1. HgZnSe2 (space group I-42d): HSE calculated smallest direct gap 1.00 eV
2. lithium hafnium oxide (Li₈HfO₆) (space group P6₃cm, hexagonal): HSE calculated smallest direct gap 5.72 eV
3. N₂RaSi (space group I4̄2d, tetragonal): r2SCAN+D4 calculated smallest direct gap 3.28 eV
4. KCuTiSe2S (space group Cmcm): HSE calculated smallest direct gap 0.38 eV, calculated Eg (with SOC) 0.36 eV
5. kesterite CuLi₂PS₄: HSE calculated smallest direct gap 3.34 eV
6. lithium magnesium aluminum sulfide (LiMg₂AlS₄) (space group Pmn2₁, orthorhombic): HSE calculated smallest direct gap 4.95 eV
7. HT-lithium cobalt dioxide: HSE calculated smallest direct gap 4.36 eV, mass density 5.14 g/cc, energy above the convex hull of competing phases -65 meV atom⁻¹ [measured: density = 5.05 g/cm³ (layered rhombohedral)]
8. As₂Ge₃Sr₁₆Te₇ (space group P1, triclinic): HSE calculated smallest direct gap 1.63 eV, calculated Eg (with SOC) 1.51 eV
9. ordered In₀.₂₅Ga₀.₇₅Sb₀.₇₅As₀.₂₅ (space group P6₃mc, hexagonal): HSE calculated smallest direct gap 0.33 eV, calculated Eg (with SOC) 0.09 eV
10. AlSbTeZn (space group R3m, rhombohedral): HSE06+D3 calculated smallest direct gap 2.16 eV, calculated Eg (with SOC) 1.91 eV, mass density 5.10 g/cc, energy above the convex hull of competing phases 11 meV atom⁻¹
11. As₂Ba₄Te (space group I4̄2d, tetragonal): r2SCANh calculated smallest direct gap 1.95 eV, calculated Eg (with SOC) 1.84 eV, mass density 5.24 g/cc, energy above the convex hull of competing phases -33 meV atom⁻¹
12. CoO2 (space group P-31m): r2SCAN+U+rVV10 calculated smallest direct gap 1.69 eV